Simulation summary

r2SCAN on HSE06 geometries run on zinc-blende GaAs [F-43m], Mg on Ga's site next to interstitial H, charge -1, spin 1/2, about Cs symmetry, nucleus: As with 1 H at 1.71 Å, 3 Ga at 2.45 to 2.57 Å and 1 Mg at 2.58 Å, 1.71 Å from the atom with the most spin (remark: this charge is never the stable one; not fully relaxed; the isotropic part lacks core polarization; in a test radical the isotropic part was over 25% off the all-electron value) finished: A_iso(⁷⁵As) = 602 MHz, ⁷⁵As anisotropic HFCC (A∥ − A_iso)/2 = 27.3 MHz